Task: estimate the HSE06 on r2SCAN geometries result for an O atom (bonded to 2 Ga; to 3 Ga without the defect; 2.84 Å from the defect) at an O vacancy (charge 0; the missing O was bonded to 3 Ga; nearest metals Ga at 1.4 Å, Ga at 1.7 Å, Ga at 2.3 Å, Ga at 3.3 Å and Ga at 3.4 Å) in amorphous form of Ga₂O₃ (remark: such values missed their lab check; a learned potential made the glass; includes a lasting rearrangement of the glass).
Answer: ¹⁷O C_Q 6.02 MHz